TiPtSi (space group Pnma), (001) surface, 18.3 Å film by DFT (PBEsol) → surface formation energy 2.57 J/m^2
ReMo2 (100) (space group Fmmm), slab thickness = 4.7 Å by DFT (LDA) → work function φ 4.44 eV